Calculated properties

Q: What does HSE give for MgGeI4 (C2/m, No. 12)?
A: The computed energy gap is 3.0 eV.